Simulation summary

Calculations on the As-As pair (As_N–As_N) in gallium nitride GaN (charge state 0) with r2SCAN yield a Bader charge of Ga (one atom 1.5 Å from the defect's centre) of 1.18 e, a Bader charge of Ga (one atom 2.7 Å from the defect's centre) of 1.42 e, a Bader charge of Ga (mean over 3 atoms 2.8 Å from the defect's centre) of 1.43 e, a Bader charge of N (one atom 2.9 Å from the defect's centre) of -1.61 e, a Bader charge of N (mean over 2 atoms 3.6 Å from the defect's centre) of -1.61 e and a Bader charge of Ga (mean over 2 atoms 3.6 Å from the defect's centre) of 1.63 e.
Calculations on the CH3C adlayer on the Si-terminated TaSi2(10-12) surface (1.53 nm² of surface per periodic cell) with r2SCAN+rVV10//rev-vdW-DF2 (remark: not checked against measurements; the surface itself rearranges) yield a mean formation energy per adsorbate (7.9 per nm², against CH4(g) and H2(g)) of 2.10 eV, a mean formation energy per adsorbate (8.5 per nm², against CH4(g) and H2(g)) of 2.21 eV, a mean formation energy per adsorbate (9.8 per nm², against CH4(g) and H2(g)) of 2.42 eV and a mean formation energy per adsorbate (10.5 per nm², against CH4(g) and H2(g)) of 2.55 eV.